First-principles data

According to DFT-r2SCAN, a neutral Ta-on-V antisite in Ta3VN4 (P-6m2) (32-atom cell) has a mean outward relaxation of the nearest neighbours around the defect of 0.027 Å and a maximum host-atom displacement Δr_max of 0.047 Å. According to DFT-r2SCAN, a neutral Va_Ga center (site 1 of 4) in CdGa5Al5O16 (Cm) (27-atom host supercell) has a mean outward relaxation of the nearest neighbours around the defect of 0.092 Å and a maximum host-atom displacement Δr_max of 0.216 Å. According to DFT-PBEsol, a neutral Va_Sb center (site 5 of 5) in Ga3Al3AsSb5 (Pm) (24-atom host supercell) has a mean outward relaxation of the nearest neighbours around the defect of -0.267 Å and a maximum host-atom displacement Δr_max of 0.589 Å. At the DFT-r2SCAN level, a neutral Va_O center (site 1 of 2) in Sr5AgO6 (C2/m) (36-atom host supercell) shows a mean outward relaxation of the nearest neighbours around the defect of 0.163 Å and a maximum host-atom displacement Δr_max of 0.212 Å. According to DFT-r2SCAN, a neutral Va_Hf center in Hf4CuGa (P4/mcc) (24-atom host supercell) has a mean outward relaxation of the nearest neighbours around the defect of -0.071 Å and a maximum host-atom displacement Δr_max of 1.110 Å. According to DFT-r2SCAN, a neutral Va_Al center (site 3 of 5) in Ca2AgAl7 (P4mm) (40-atom host supercell) has a mean outward relaxation of the nearest neighbours around the defect of -0.103 Å and a maximum host-atom displacement Δr_max of 0.106 Å. At the DFT-r2SCAN level, a neutral Va_In center (site 1 of 3) in In3Ga5P7As (Pmm2) (32-atom host supercell) shows a mean outward relaxation of the nearest neighbours around the defect of -0.167 Å and a maximum host-atom displacement Δr_max of 0.180 Å. According to DFT-r2SCAN, a neutral Ga-on-Sb antisite in GaBAsSb (Pmm2) (32-atom cell) has a mean outward relaxation of the nearest neighbours around the defect of -0.153 Å and a maximum host-atom displacement Δr_max of 0.444 Å.